Computed values

formula & symmetry & system & method & E$_{vac}$ − E$_{VBM}$ [eV] \\
\hline
beta-molybdenum disilicide & - & (10$\bar{1}$1)-oriented surface, terminated by 2 Si over Si, from the bulk band edges & DFT-HSE06 & 4.8 \\
stannite-type copper manganese tin selenide & - & (103)-oriented surface, terminated by half a plane of Mn over Se, from the bulk band edges & DFT-r2SCAN & 5.3 \\
calcium metaborate(I) & - & (001)-oriented surface, terminated by O over B, from the bulk band edges & DFT-HSE06 & 7.3 \\
rhombohedral Ti$_{2}$Ru$_{3}$As$_{2}$ & R3m, #160 & (01$\bar{1}$2)-oriented surface, terminated by half a plane of Ru over 2 Ti, from the bulk band edges & DFT-HSE06 & 3.8 \\
LiBeSb & P63mc & (11-20) surface, ending in LiBeSb over LiBeSb, from the bulk band edges & DFT-r2SCAN & 3.9 \\
monoclinic Cs$_{3}$NpO$_{4}$(OH)$_{2}$·3H$_{2}$O & C2/c, #15 & (111)-oriented surface, terminated by H (out of OH) over O (out of OH), H (out of OH), CsH, H, O (out of OH) and OH, from the bulk band edges & DFT-r2SCAN & 4.9 \\
tetragonal NbP$_{2}$S$_{8}$ & P$\bar{4}$n2, #118 & (001)-oriented surface, terminated by 2 S over P, from the bulk band edges & DFT-r2SCAN & 5.7 \\
rhombohedral CrSiTe$_{3}$ (chromium silicon telluride) & R$\bar{3}$, #148 & (0001)-oriented surface, terminated by 3 Te over Si, from the bulk band edges & r²SCAN+rVV10 & 5.3 \\
monoclinic AgCuCrF$_{6}$ & C2/c, #15 & (11$\bar{1}$)-oriented surface, terminated by half a plane of Ag over F and Cu, from the bulk band edges & DFT-HSE06 & 6.6 \\
monoclinic Cu$_{2}$Ga$_{2}$TeSe$_{3}$ & C2, #5 & (001)-oriented surface, terminated by Se over Ga, from the bulk band edges & DFT-r2SCAN & 5.2 \\
orthorhombic Ga$_{3}$Al$_{2}$P$_{3}$S$_{3}$ & Pmm2, #25 & (010)-oriented surface, terminated by GaP over GaP and GaP, from the bulk band edges & DFT-HSE06 & 5.8 \\
monoclinic Ge$_{2}$Se$_{3}$S & Cm, #8 & (20$\bar{1}$)-oriented surface, terminated by Se over S, from the bulk band edges & r²SCAN+rVV10 & 6.1 \\
monoclinic Ti$_{2}$Si$_{2}$O$_{7}$ & C2/m, #12 & (110)-oriented surface, terminated by 2 O over Ti, from the bulk band edges & DFT-HSE06 & 5.7 \\
antifluorite lithium selenide & - & (110)-oriented surface, terminated by half a plane of Li$_{2}$Se over Li$_{2}$Se, from the bulk band edges & DFT-r2SCAN & 5.4 \\
orthorhombic C$_{13}$H$_{9}$MnNO$_{5}$ & Imma, #74 & (110)-oriented surface, terminated by 3 H (out of C$_{2}$H$_{3}$) over O, 2 C (out of 3 C), CONH, H, 3 C, C$_{2}$H$_{2}$ (out of C$_{2}$H$_{3}$) and C, from the bulk band edges & DFT-HSE06 & 5.8 \\
Ge4TeSe3 & Pmn21 & (100) surface, ending in Ge2TeSe over Ge2Se2, from the bulk band edges & DFT-HSE06 & 4.7 \\
C30H26Cu3N4O10 & P-1 & (11-1) surface, ending in H (out of C2H2) over COH3 (out of C2O3H4), H, CO2H (out of C2O3H4), 2 C, O, CuH, H, C2H (out of C2H2) and C3NH, from the bulk band edges & DFT-HSE06 & 5.2 \\
anti-Ruddlesden-Popper Ca$_{4}$Sb$_{2}$O & - & (101)-oriented surface, terminated by Ca over Sb, from the bulk band edges & r²SCAN+rVV10 & 3.2 \\
monoclinic SrCoF$_{5}$ & C2/c, #15 & (11$\bar{2}$)-oriented surface, terminated by F over F, F and Sr, from the bulk band edges & r²SCAN+U & 8.7 \\
tetragonal V$_{4}$Co$_{5}$Sb$_{5}$ & I$\bar{4}$, #82 & (312)-oriented surface, terminated by CoSb over V$_{4}$Co$_{3}$Sb$_{4}$, from the bulk band edges & DFT-r2SCAN & 4.8 \\
hexagonal boron nitride & - & (0001)-oriented surface, terminated by BN over BN, from the bulk band edges & r²SCAN+rVV10 & 6.1 \\
trigonal GeAsTe$_{3}$ & P$\bar{3}$1m, #162 & (10$\bar{1}$2)-oriented surface, terminated by Te over Te, GeAs, Te and Te, from the bulk band edges & DFT-HSE06 & 4.9 \\
tetragonal SrCuSF & P4/nmm, #129 & (101)-oriented surface, terminated by S over CuF, from the bulk band edges & DFT-r2SCAN & 4.3 \\
rhombohedral ScInO$_{3}$ & R$\bar{3}$, #148 & (10$\bar{1}$4)-oriented surface, terminated by O over 2 O, from the bulk band edges & DFT-HSE06 & 8.2 \\